First-principles data

According to SevenNet-l3i5 (machine-learned potential), Al2InIr2NiTi3 in Amm2 (remark: without LO-TO splitting) has a top zone-centre optical mode of 345 cm-1.